Simulation summary

Task: estimate the r2SCAN result for Ti9Au2C6Cl4 (P-31m).
Answer: magnetic moment per atom 0.00 Bohr magnetons per atom